Simulation summary

Q: What does r2SCAN+D3(BJ) give for Ta-site Cu (Cu_{Ta}) in 2H-tantalum diselenide (1-in-8 replacement)?
A: The density of electronic states g(E) within roughly 0.4 eV on either side of the Fermi level is 0.467 states/eV per atom.

Q: What does hybrid DFT (HSE06) give for Cu-site Zn (Zn_{Cu}) in tetragonal Ca4Cu [P-421c, tetragonal] (25% Zn substitution)?
A: The density of electronic states g(E) within roughly 0.4 eV on either side of the Fermi level is 0.745 states/eV per atom.

Task: estimate the HISS result for neutral antisite Ir on the Y sublattice (Ir_{Y}) in cubic Y4Ir7Ge6 [Im-3m, cubic] (34-atom supercell).
Answer: density of electronic states g(E) within roughly 0.4 eV on either side of the Fermi level 0.310 states/eV per atom

Q: What does r2SCAN+SOC give for Y2Cu3Zn4Al [P-4m2]?
A: The density of electronic states g(E) within roughly 0.4 eV on either side of the Fermi level is 0.498 states/eV per atom.

Q: What does DFT (PBEsol) give for Mn-site Fe (Fe_{Mn}) (next to 1 Ag, 5 Mn and 8 Pd) in tetragonal Mn4Pd5Ag [P4/mmm, tetragonal] (25% Fe substitution) (remark: not the ground state)?
A: The density of electronic states g(E) within roughly 0.4 eV on either side of the Fermi level is 0.635 states/eV per atom, the spin polarisation of the electronic states near the Fermi level is -46.54 %, the total spin magnetic moment of the cell is 16.56 μB and the largest local magnetic moment (spin contribution) is 3.894 μB.

Q: What does DFT-LDA give for Co-site Au (Au_{Co}) in CsCl-type cobalt monosilicide (12.5% Au substitution)?
A: The density of electronic states g(E) within roughly 0.4 eV on either side of the Fermi level is 0.839 states/eV per atom, the total spin magnetic moment of the cell is 0.001 μB and the largest local magnetic moment (spin contribution) is 0.000 μB.

Q: What does DFT (PBEsol) give for Zr-site Sr (Sr_{Zr}) (6-fold site) in Zr3AlC2 MAX phase (1-in-18 replacement)?
A: The density of electronic states g(E) within roughly 0.4 eV on either side of the Fermi level is 0.357 states/eV per atom.

Task: estimate the DFT (PBEsol) result for monoclinic Sc8As3Se4 [C2/m, monoclinic].
Answer: density of electronic states g(E) within roughly 0.4 eV on either side of the Fermi level 0.459 states/eV per atom

Q: What does rVV10 give for vanadium aluminum carbide MAX phase [P63/mmc, hexagonal]?
A: The density of electronic states g(E) within roughly 0.4 eV on either side of the Fermi level is 0.560 states/eV per atom.

Q: What does DFT (PBEsol) give for Ta-site Ti (Ti_{Ta}) (site 2 of 2) in rhombohedral Ta3Nb4C7 [R-3m, rhombohedral] (11.1% Ti substitution)?
A: The density of electronic states g(E) within roughly 0.4 eV on either side of the Fermi level is 0.336 states/eV per atom.

Task: estimate the HISS result for Ti-site Pd (Pd_{Ti}) in δ-titanium nitride (1-in-27 replacement).
Answer: density of electronic states g(E) within roughly 0.4 eV on either side of the Fermi level 0.233 states/eV per atom

Task: estimate the DFT (r2SCAN) result for neutral antisite Hf on the Cu sublattice (Hf_{Cu}) (site 4 of 4) in trigonal HfCu8In3 [P3m1, trigonal] (36-atom supercell).
Answer: density of electronic states g(E) within roughly 0.4 eV on either side of the Fermi level 0.378 states/eV per atom

Q: What does DFT (PBEsol) give for a neutral La-on-Rh antisite in La2Rh3Ge [R-3m] (24-atom cell)?
A: The density of electronic states g(E) within roughly 0.4 eV on either side of the Fermi level is 0.599 states/eV per atom.

Task: estimate the AM05 result for the neutral Zn vacancy (Vac_{Zn}) in hexagonal V4ZnC2S [P-6m2, hexagonal] (32-atom supercell).
Answer: density of electronic states g(E) within roughly 0.4 eV on either side of the Fermi level 0.677 states/eV per atom

Task: estimate the r2SCAN+SOC result for the neutral Ag vacancy (V_{Ag}) (site 3 of 3) in tetragonal Ca4MgAg3 [P4/mmm, tetragonal] (32-atom supercell).
Answer: density of electronic states g(E) within roughly 0.4 eV on either side of the Fermi level 0.703 states/eV per atom

Q: What does hybrid DFT (HSE06) give for N-site O (O_{N}) (next to 2 Hf and 4 Ti) in tetragonal ordered Hf0.75Ti0.25N [P4/mmm, tetragonal] (1-in-16 replacement)?
A: The density of electronic states g(E) within roughly 0.4 eV on either side of the Fermi level is 0.292 states/eV per atom.